{"compound": "hydroxylated (1̄11) surface of monoclinic HfO₂ with 2.3 terminal and 2.3 bridging OH groups per nm²", "system": "C atom (bonded to 3 C and Ru; one of 3 alike) of intact adsorbed (2,4-dimethylpentadienyl)(ethylcyclopentadienyl)ruthenium, at a coverage of 0.76/nm²", "method": "HSE06 ΔSCF on r2SCAN+rVV10 geometries", "remark": "not checked against measurements", "core-level C 1s binding-energy shift (relative to C bonded to 3 C and Ru in gaseous Ru(EtCp)(dmpd), a mean over 3 such atoms) [eV]": 0.02}
{"compound": "(101)-oriented alpha-cristobalite SiO₂ with 4.9 Q3 Si-OH surface sites per nm²", "system": "band of the bend of CH bonded to two C and Hf (mixed with the C-C stretch of CH bonded to two C and Hf; the 3rd highest in wavenumber of 5 such; 2 modes per cell) at the reacting site before the step O-Hf(C5H5)(OH)2* + H2O → O-Hf(OH)3* + CpH (earlier: HfCp(NMe2)3 binds at O-H and loses NMe2 as HNMe2, then H2O replaces the grafted group's NMe2 with OH, releasing HNMe2 (twice)), in-plane cell area of 1.6 nm²", "method": "r2SCAN+rVV10", "remark": "such values missed their lab check in r2SCAN+rVV10", "intensity-weighted average harmonic wavenumber [1/cm]": 1032, "ω_harm (D in place of H) [1/cm]": 785}